## Sc2O (P42/mnm), face: (0 0 1)
r2SCAN, with faces that a learned potential relaxed and DFT didn't results
formation energy of a 5 nm nanoparticle from MLIP-relaxed slabs (no DFT relaxation): -1.918 eV/atom

## Cs3Ga13As10 (Pm-3)
r2SCAN+rVV10, with faces that a learned potential relaxed and DFT didn't results
formation energy of a 5 nm nanoparticle from MLIP-relaxed slabs (no DFT relaxation): -0.287 eV/atom

## WMoO6 (P-6)
r2SCAN+rVV10, with faces that a learned potential relaxed and DFT didn't results
formation energy of a 5 nm nanoparticle from MLIP-relaxed slabs (no DFT relaxation): -2.063 eV/atom

## lanthanum oxytelluride (I4/mmm)
r2SCAN, with faces that a learned potential relaxed and DFT didn't results
formation energy of a 5 nm nanoparticle from MLIP-relaxed slabs (no DFT relaxation): -3.134 eV/atom

## VKTeO5 (P21/c)
r2SCAN+rVV10, with faces that a learned potential relaxed and DFT didn't results
formation energy of a 5 nm nanoparticle from MLIP-relaxed slabs (no DFT relaxation): -1.993 eV/atom

## Mg3Ir8Ge4 (Pm-3m)
r2SCAN, with faces that a learned potential relaxed and DFT didn't results
formation energy of a 5 nm nanoparticle from MLIP-relaxed slabs (no DFT relaxation): -0.109 eV/atom

## NiCo2Li (Immm)
r2SCAN, with faces that a learned potential relaxed and DFT didn't results
formation energy of a 5 nm nanoparticle from MLIP-relaxed slabs (no DFT relaxation): 0.225 eV/atom

## Ga6RbGe (R-3m)
r2SCAN+rVV10, with faces that a learned potential relaxed and DFT didn't results
formation energy of a 5 nm nanoparticle from MLIP-relaxed slabs (no DFT relaxation): -0.008 eV/atom

## Ni3Zn3Pb (Cmcm)
r2SCAN, with faces that a learned potential relaxed and DFT didn't results
formation energy of a 5 nm nanoparticle from MLIP-relaxed slabs (no DFT relaxation): -0.007 eV/atom

## Mo5O12 (Ia-3d)
r2SCAN+U, with faces that a learned potential relaxed and DFT didn't results
formation energy of a 5 nm nanoparticle from MLIP-relaxed slabs (no DFT relaxation): -1.827 eV/atom

## Cs2KNbF6 (I4/mmm)
r2SCAN, with faces that a learned potential relaxed and DFT didn't results
formation energy of a 5 nm nanoparticle from MLIP-relaxed slabs (no DFT relaxation): -3.025 eV/atom

## HfGeBi (P4/nmm)
r2SCAN, with faces that a learned potential relaxed and DFT didn't results
formation energy of a 5 nm nanoparticle from MLIP-relaxed slabs (no DFT relaxation): -0.121 eV/atom

## gadolinium molybdate (Ia-3d)
r2SCAN, with faces that a learned potential relaxed and DFT didn't results
formation energy of a 5 nm nanoparticle from MLIP-relaxed slabs (no DFT relaxation): -2.544 eV/atom

## In4Se3 (Pnnm)
r2SCAN+rVV10, with faces that a learned potential relaxed and DFT didn't results
formation energy of a 5 nm nanoparticle from MLIP-relaxed slabs (no DFT relaxation): -0.440 eV/atom

## In5As3Te2 (P3m1)
r2SCAN+rVV10, with faces that a learned potential relaxed and DFT didn't results
formation energy of a 5 nm nanoparticle from MLIP-relaxed slabs (no DFT relaxation): -0.213 eV/atom

## KLa3TeSe2 (P4/nmm)
r2SCAN+rVV10, with faces that a learned potential relaxed and DFT didn't results
formation energy of a 5 nm nanoparticle from MLIP-relaxed slabs (no DFT relaxation): -1.657 eV/atom